Simulation summary

| Formula | System | Method | Remark | Energy barrier for the surface reaction from the adsorbed initial state [eV] |
|---|---|---|---|---|
| splitting of surface-bound MoO2Br2 into adsorbed MoO2Br and one bromine adatom on the silicon-terminated (112) face of tetragonal MoSi2 precovered with 8.1 chlorine atoms per square nanometer | supercell area of 1.24 nm² | optB88-vdW//rev-vdW-DF2 | the same calculation in rev-vdW-DF2 missed its lab check on clean surfaces' barriers; the surface itself rearranges; an adsorbed state may be short-lived; the layer has a lower arrangement that the search missed; the barrier may be far too high, as the path may not begin at the reactant's lowest pose; the saddle has no imaginary mode on a rigid slab; the layer rearranges into a higher form than its reference, and a lower one may exist; may include a further rebuilding of the surface | 1.57 |
| Rh(100): cyclo[CH2CH2CH2CH2CH]* → cyclo[CH2CH2CH2CHCH]* + H* | - | optB88-vdW//rev-vdW-DF2 | the same calculation in rev-vdW-DF2 missed its lab check | 0.27 |
| the reaction Ru(acac)2(CO)2* → Ru(acac)(CO)2* + acac* on Ru(0001) precovered with 5.0 O per nm² | 1.59 nm² cell, acac: acetylacetonate | RPBE//rev-vdW-DF2 | a lower path may have been missed; DFT didn't follow the whole path; the reactant is unbound in this method, so this means little | 0.52 |
| reaction SiCl3OCH3* → SiCl2OCH3* + Cl* on Si-terminated ZrSi2(021) (axes c < a < b) | - | r2SCAN+rVV10//rev-vdW-DF2 | the same calculation in rev-vdW-DF2 missed its lab check; an adsorbed state has a lower form, perhaps behind a barrier; the saddle is mainly another motion than the bond's breaking | 0.25 |
| reaction Hf(N(CH3)2)2CpN* → Hf(N(CH3)2)CpN* + N(CH3)2* on Hf/N-terminated HfN(100) | - | RPBE//rev-vdW-DF2 | - | 0.53 |
| elementary step CHCC* → CH* + C2* over Al/Cu-terminated CuAl2(101) (θ phase) | - | r2SCAN+rVV10//rev-vdW-DF2 | the same calculation in rev-vdW-DF2 missed its lab check; the surface itself rearranges | 1.37 |
| the reaction Ir(hfac)(CO)2* → Ir(hfac)(CO)* + CO* on Ir(111) precovered with 5.6 NH per nm² | 1.61 nm² cell, hfac: hexafluoroacetylacetonate | rev-vdW-DF2 | this method missed its lab check on clean surfaces' barriers; the layer rearranges into a lower form than its reference; the layer has a lower arrangement that the search missed; the barrier may be too high, as the path starts above the reactants' lowest state; counts from the reactant's rearranged layer; the top may be too high, as its layer is in a higher form than the reactant's; the search may have missed a lower arrangement of the layer | 0.80 |
| splitting of surface-bound WBr5 into adsorbed WBr4 and one bromine adatom on the silicon-terminated (112) face of tetragonal WSi2 precovered with 6.4 chlorine atoms per square nanometer | supercell area of 1.24 nm² | r2SCAN+rVV10//rev-vdW-DF2 | the same calculation in rev-vdW-DF2 missed its lab check on clean surfaces' barriers; the surface itself rearranges; the layer rearranges into a higher form than its reference, and a lower one may exist; the layer has a lower arrangement that the search missed; may include a further rebuilding of the surface | 0.18 |